amorphous InZnO_x (In/Zn = 1/2), O atom (bonded to 2 In and 2 Zn at 2.03 to 2.26 Å), no defects, quench #3 by r2SCAN meta-GGA (remark: such values missed their lab check; a learned potential made the glass; the sign means little, as η is near 1) -> ¹⁷O quadrupolar coupling constant C_Q -1.92 MHz, quadrupole asymmetry parameter η 0.93
monoclinic HfO2, In(Hf)-Lu(Hf) complex, total spin moment of 1 μB in the -1 charge state and 0 μB in the -2 charge state, with a metastable structure in the -1 charge state by DD-r2SCAN (remark: one charge is never the lowest (negative U); the pair isn't bound at some charges; the host also self-traps holes; such values missed their lab check) -> E_abs for hole photoemission to the valence band from q = -1 (vertical) 2.55 eV
ordered In0.125Al0.875N (space group Cm, no. 8), Pt(In), alloy with ordered site occupancies by r2SCAN with HSE06 band edges -> zero-phonon line (ZPL) for electron capture at q = +1 2.87 eV, lattice relaxation energy for electron capture by the +1 charge state 0.58 eV, mean energy of the phonons coupled to electron capture by a center of charge +1 77 meV, lower bound on the electron–phonon coupling strength (Huang–Rhys S) for electron capture at defect charge +1 7.5, classical electron capture barrier for charge state +1 2.28 eV, FWHM at 300 K of the luminescence from electron capture by a centre of charge +1 0.52 eV
cubic In2O3, Cd(In), In site, CN = 6 (O), d_avg = 2.19 Å, M = 1 μB (q = 0), 0 μB (q = -1) by HSE06 + one-dimensional multiphonon theory (remark: other routes probably dominate; such values missed their lab check badly, and real capture can be far faster) -> electron trapping cross-section at 300 K, direct multiphonon mechanism, trap charge 0 before capture 6.5e-24 cm², electron trapping cross-section at 150 K, direct multiphonon mechanism, trap charge 0 before capture 1.4e-24 cm², electron trapping cross-section at 450 K, direct multiphonon mechanism, trap charge 0 before capture 3.1e-23 cm², electron trapping coefficient at 300 K via direct multiphonon emission, trap charge state 0 prior to capture 1.6e-16 cm³/s, Ea of the electron capture cross section around 300 K, defect initially in charge state 0 0.09 eV
amorphous-phase Ga2O3, O atom (bonded to 3 Ga; 3.43 Å from the defect) at an O vacancy holding two H (charge +2; as one H on metal and a hydroxyl; the missing O was bonded to 3 Ga; nearest metals Ga at 1.7 Å, Ga at 2.1 Å, Ga at 2.9 Å, Ga at 3.3 Å and Ga at 3.4 Å) by HSE06 on r2SCAN geometries (remark: such values missed their lab check; a learned potential made the glass) -> ¹⁷O quadrupolar coupling constant C_Q 6.13 MHz
loss of H⁺ from [Hf(C6H6O7)(H2O)5]²⁺ to form [Hf(C6H5O7)(H2O)5]⁺ in aqueous solution, ligand, in any protonation state: citrate by ωB97M-V/SMD//B3LYP-D4 with no outer waters and a literature proton hydration energy (remark: this method missed its lab check; the method's mean absolute error on like measurements is 4.1 log units) -> acid dissociation constant (pKa) at 25 °C -4.1, ΔrG° at 25 °C -23.2 kJ/mol
amorphous GaZnO_x (Ga/Zn = 1/2), Ga atom (bonded to 4 O at 1.85 to 1.89 Å), no defects, quench #7 by r2SCAN meta-GGA (remark: such values missed their lab check; a learned potential made the glass; the sign means little, as η is near 1) -> ⁷¹Ga QCC (C_Q) -10.4 MHz, quadrupole asymmetry parameter η 0.94
clean Ir(111) surface, O atom (in CO; bonded to C) of the adsorbed product of the step Ni(CO)4 → Ni(CO)3* + CO*, adsorbate coverage of 0.98 per nm² by r2SCAN on r2SCAN+rVV10 geometries (remark: the product may have lower forms) -> ground-state Bader charge of O -1.11 e, Bader charge of O with the core hole (hole charge included) -0.70 e, extra electrons in the adsorbate's Bader volumes with the core hole relative to the ground state (overestimate of charge transfer) 0.97
aqueous [Mn(C4H4O6)(H2O)4]⁺, octahedral, quintet, ligand bound by 1 alcohol O and 1 carboxyl O, protonated at alcohol O and carboxyl O; ligand, in any protonation state: L-tartrate by ωB97M-V/SMD//B3LYP-D4 with 12 explicit outer waters -> sum of IAO charges on the outer-shell water molecules 0.51 e
w-AlN, B(Al)-Ca(Al) complex, ground-state structure at each charge state q by HSE06 hybrid DFT (remark: not checked against measurements) -> minimum principal component of the elastic dipole tensor for q = 0 (positive = expansive) 6.6 eV, P2 (q = 0), elastic dipole tensor eigenvalue with P1 ≤ P2 ≤ P3 (positive for expansion) 7.0 eV, maximum eigenvalue of the elastic dipole tensor Pij for q = 0 (positive = expansive) 20.4 eV
amorphous InGaO_x (In/Ga = 3/1), nearest metal to an H on metal at an O vacancy holding one H (charge -1; with two electrons trapped on metals) by LAK on r2SCAN geometries (remark: such values missed their lab check, which had only other elements; a learned potential made the glass; most sites may ionize in a larger cell; some sites aren't minima in HSE06; most sites are probably less stable than at charge +1) -> mean magnitude of the ¹¹⁵In quadrupolar coupling constant C_Q over 7 sites where that atom is In 295 MHz, magnitude of the ¹¹⁵In NQCC C_Q, lowest of 7 In-occupied sites 76 MHz, maximum magnitude of the ¹¹⁵In quadrupolar coupling constant C_Q over 7 In sites 593 MHz, site-to-site variation in the absolute ¹¹⁵In quadrupole coupling constant C_Q (1σ, 7 indium sites) 165 MHz, mean ¹¹⁵In abs(C_Q), 3 sites bonded to 4 O and 1 H 308 MHz, mean ¹¹⁵In abs(C_Q), 4 sites bonded to 5 O and 1 H 286 MHz
monoclinic ZrO2 (space group P21/c), Nb on Zr's site next to Si on Zr's site, in its lowest form at each charge by HSE06 hybrid DFT (remark: not checked against measurements) -> relaxation volume (charge state +1, electron reservoir at the VBM) -5.5 Å3, relaxation volume at charge +1, Fermi level at the bottom of the conduction band -6.0 Å3, strain derivative of the defect formation energy, dE_f/dε, for biaxial tension in the (001) plane, q = +1, EF at the VBM 168 meV/%, linear coefficient of E_f(ε) for uniaxial stress in the [100] direction, ε > 0 in tension, charge state +1, εF at the VBM 30 meV/%
Rh (space group Fm-3m), under a constant hydrostatic pressure of 4 GPa, in tension along [111], other stresses relaxed, stress and strain counted from the hydrostatic state by r2SCAN meta-GGA (remark: run without spin, though a magnetic state lies lower at the highest stress) -> true stress at 1% tensile strain 4.94 GPa, true stress at 2.5% tensile strain 11.7 GPa, true stress at 5% tensile strain 21.3 GPa, true stress at 7.5% tensile strain 28.7 GPa
otherwise adsorbate-free InAs(110) surface, reaction SiH3* → SiH2* + H* (decomposition of an adsorbed fragment; the group's H moves to a surface In atom that is two bonds from its site, and its Si atom bonds to a surface As atom that is bonded to its site) at two bonded surface atoms (In-SiH3 and As-H), 1.57 nm² surface cell by ωB97M-V//r2SCAN+rVV10 (remark: r2SCAN+rVV10 missed its lab check on barriers) -> activation energy barrier (Ea) 1.84 eV, backward reaction barrier 0.97 eV
SiC (space group F-43m, no. 216), Ni_Si at the C core of the 90° Shockley partial dislocation, Burgers vector 1/6⟨112⟩, line along ⟨110⟩, glide plane (111), core structure: glide set, with the double-period reconstruction, one defect per 12.3 Å of line by dielectric-dependent r2SCAN hybrid on r2SCAN geometries (remark: the same calculation in r2SCAN missed its lab check in Si) -> dislocation binding energy with the Fermi level at the middle of the band gap, positive if attractive, defect charge -1 in the bulk and 0 at the dislocation core 1.24 eV
bare tetragonal SrTiO3(001), SrO-ended, etch step CH3F(g) → CH3 (on 1 O) + F (on 2 Sr), with the surface's Ti-O parted (CH3F breaking its C-F bond), 1.21 nm² cell by r2SCAN+rVV10 (remark: not checked against measurements) -> adsorption energy before reaction (negative if bound) -0.45 eV, reaction energy ΔEr from the isolated reactants to the product -1.71 eV
Ge–Si bond oxidation by aqueous H2O2/NH3 in the GeH2(OH)-SiH3 cluster model of SiGe, +3 explicit H2O, [preassociated etchant] = 1 M, stepwise oxidation by B3LYP-D4/C-PCM (remark: this method missed its lab check; ωB97M-V's barriers for Ge and SiGe are far above those from measured etch rates) -> Gibbs free energy increase at 25 °C between the two points that define the ωB97M-V barrier 54.6 kJ/mol
wurtzite GaN, Ca(Ga)-Mn(Ga) complex, charge 0, spin 3/2, about Cs symmetry, nucleus: Ga with 4 N at 1.93 to 1.95 Å, 3.23 Å from the atom with the most spin, mean of 2 alike by DD-PBE0 on HSE06 geometries -> spin density integrated over the atom's Voronoi cell 0.014 electrons
the reactant complex of the gas-phase abstraction Nb(CH3)3Cl2 + O → Nb(CH2)(CH3)2Cl2 + OH, triplet by ωB97X-D3(BJ) -> C-H internuclear distance for the bond broken in going from reactants to products 1.10 Å, Mayer bond order (MBO) of the C–H bond cleaved during the reaction 0.93, r(O–H) for the bond made in the reaction 3.11 Å, O-H MBO (bond formed on reaction) 0.00
MgZnO2:Ga (space group Pmc2₁) with Ga substituting 6.25% of Zn, [Ga_Zn] = 1.3×10²¹ cm⁻³, periodically doped ordered alloy, neutral impurities, r2SCAN cell parameters from before doping, excluding SOC by r2SCAN meta-GGA (remark: the same calculation in HSE06 missed its lab check) -> calculated host band gap change from the same number of free electrons alone (jellium countercharge, no dopant atoms) -0.030 eV, increase in the absorption threshold energy on adding the same number of electrons to the undoped host in jellium 1.085 eV, optical mass m_opt with the donors replaced by host atoms and jellium at the same free-electron count 0.505 m0, unscreened plasma energy Ep of the undoped host with an equal conduction-electron density on a uniform positive background 1.90 eV
zinc-blende GaAs (space group F-43m, no. 216), W(i), charge +1, spin 1/2, about C3v symmetry, nucleus: As with 4 Ga at 2.37 to 2.46 Å, 5.11 Å from the atom with the most spin by DD-PBE0 on HSE06 geometries (remark: the isotropic part lacks core polarization) -> isotropic hyperfine coupling to arsenic-75 63.9 MHz, ⁷⁵As anisotropic HFCC (A∥ − A_iso)/2 14.1 MHz
amorphous InGaO_x (In/Ga = 2/1), O atom (of a hydroxyl; neighbours Ga at 2.04 Å (which has 6 O), In at 2.32 Å (5 O), In at 2.39 Å (6 O); H at 0.971 Å; 0.97 Å from the defect) at interstitial H (charge +1; as a hydroxyl; nearest metals Ga at 2.4 Å, In at 2.6 Å, Ga at 2.9 Å, In at 2.9 Å and In at 3.1 Å), 1 eV smearing, energy calibration from the experimental ZnO peak position by LAK with a full core hole on r2SCAN geometries (remark: such values missed their lab check; a learned potential made the glass) -> X-ray absorption onset E_onset at the O K edge (0.25 Mb criterion) 533.39 eV, center of gravity of the O K-edge absorption from 528 to 548 eV 539.26 eV, energy of the 1st of 3 peaks in the oxygen K-edge X-ray absorption spectrum 535.1 eV, O K-edge XAS peak position (peak 2 of 3) 538.6 eV, energy position of peak 3 of 3 in the O K-edge absorption spectrum 542.6 eV
dissociation of adsorbed SiH2Cl2 into SiH2Cl* and Cl* on the Co/Si-terminated (100) surface of CoSi at an EtCp precoverage of 1.9 nm⁻², surface cell area 1.56 nm² by harmonic transition-state theory on rev-vdW-DF2 (remark: this method missed its lab check on clean surfaces' barriers; it may split as it lands; the barrier may be too high, as the path starts above the reactants' lowest state) -> log10 of the rate constant of the forward reaction in s⁻¹ at 200 °C 5.5, log10 of the rate constant of the forward reaction in s⁻¹ at 300 °C 6.8, log10 of the rate constant of the forward reaction in s⁻¹ at 400 °C 7.7
2H-stacked MoS2 (P63/mmc) in which antimony substitutes for 2.08% of the sulfur atoms (impurity density 7.7×10²⁰ cm⁻³), layered bulk crystal, periodic neutral dopants, pristine r2SCAN+rVV10 cell, no SOC by LAK on r2SCAN+rVV10 geometries (remark: the same calculation in HSE06 missed its lab check) -> optical m* for p-type carriers 0.978 m0, unscreened plasma energy ħω_p 1.04 eV
corundum (Al2O3), Zr(Al)-H(i) complex, charge -2, spin 1, about C3 symmetry, nucleus: Al with 1 H at 1.61 Å and 6 O at 1.88 to 2.15 Å, 3.4 Å from the atom with the most spin by HSE06 hybrid DFT -> aluminum-27 nuclear quadrupole coupling eQV_zz/h -1.61 MHz, η 0.00, spin density integrated over the atom's Voronoi cell -0.003 electrons, atomic s spin population ρs (PAW sphere) -0.001 electrons, atomic p spin population ρp (PAW sphere) -0.002 electrons, d-orbital spin population in the atom's PAW sphere -0.001 electrons
parallel bilayer of H-WTe2 on PtS2 in AbC AbA stacking, stacking listed bottom to top, anions in uppercase, layers strained to a common in-plane lattice constant by rev-vdW-DF2 with spin-orbit coupling (remark: not checked against measurements) -> valence band maximum at the K point with respect to the top-surface vacuum level -4.656 eV, contribution of layer 1 from the bottom to the valence band maximum 7 %, contribution of layer 2 from the bottom to the valence band maximum 93 %, energy of the conduction band bottom at 0.50 of the Γ-to-M distance, measured from the vacuum level above -4.324 eV, CBM weight on layer 1 from the bottom 87 %, CBM weight on layer 2 from the bottom 13 %
a-In–Ga–Zn–O with cation ratio In:Ga:Zn = 1:3:6, O atom (bonded to 3 Ga; 3.99 Å from the defect) at interstitial H (charge -1; as a hydroxyl; nearest metals Zn at 2.4 Å, Ga at 2.4 Å, Zn at 2.5 Å, Zn at 2.6 Å and Ga at 2.6 Å) by r2SCAN meta-GGA (remark: not checked against measurements; a learned potential made the glass; metals trap two of the electrons, and in HSE06 such forms are almost never as stable as charge +1; includes a lasting rearrangement of the glass; without the cell's charged background, about 0.2 eV higher per unit of positive charge; with the core hole its sign may differ) -> initial-state chemical shift of the O 1s binding energy from its mean in the defect-free film 0.56 eV, initial-state contribution to the O 1s binding energy shift, referenced to the same atom with no defect present 0.03 eV
nitrided SiO2 on the 4H-SiC{0001} faces, Si atom (bonded to 4 C at 1.79 to 1.96 Å; 1.8 Å from the defect's centre; 1.4 Å into the 4H-SiC from the interface at the C face (000-1) of 4H-SiC) at a C dangling bond (backed by three Si) (charge -1; 0.9 Å into the 4H-SiC from the interface at the C face (000-1) of 4H-SiC) in a stack by PBEsol ΔSCF on HSE06 geometries (remark: atoms' shifts narrowly missed their lab check; one small model of the interface; the frozen core made Si's shifts 12% too large in test molecules) -> ΔBE(Si 2p) vs. the interior average of defect-free 4H-SiC -0.61 eV, Si 2p ΔBE (initial-state part, ref. mean BE inside 4H-SiC without the defect) -0.70 eV, final-state contribution to the Si 2p core-level shift relative to the mean line inside defect-free 4H-SiC 0.09 eV
BN (space group F-43m, no. 216), V(N), total magnetic moment 1 μB for q = 0 and 0 μB for q = -1 by r2SCAN meta-GGA (remark: a lower electronic state was found; from an extrapolated curve; such barriers missed their lab check, and real ones can be far lower) -> ΔEb for hole capture, q = -1 (classical, from potential energy curves along the configuration coordinate) 1.45 eV
β-Si3N4 (space group P63/m), Re on Si's site, charge +2, spin 1/2, about Cs symmetry, nucleus: Si with 4 N at 1.71 to 1.77 Å, 3.05 Å from the atom with the most spin by PBEsol on HSE06 geometries (remark: the isotropic part lacks core polarization) -> A_iso(²⁹Si) -39.7 MHz, anisotropic part b of the silicon-29 hyperfine interaction (where A∥ = a + 2b) -2.82 MHz
bare CoSi2(111), ending in a Si-Co-Si trilayer, W atom (in Cl5W; bonded to 5 Cl, and to Co and Si of the surface) of reacted WCl6 (split into Cl5W (on Co and Si) and Cl (on Si)), coverage 0.91 per nm² by r2SCAN+rVV10 (remark: other products may be lower) -> distance from W to its nearest bonded Cl neighbour 2.27 Å, longest W–Cl bond 2.57 Å, d(W–Co_surf) 2.41 Å, d(W–Si_surf) 2.97 Å, vertical position with respect to the top non-H surface atom prior to adsorption 2.1 Å
reaction Hf(HN(CH3)2)(N(CH3)2)3N* → Hf(N(CH3)2)3N* + HN(CH3)2* on Hf/N-terminated HfN(100) by RPBE//rev-vdW-DF2 (remark: this method puts whole depositions too far uphill) -> reaction energy E_rxn, non-interacting separate adsorbates -0.88 eV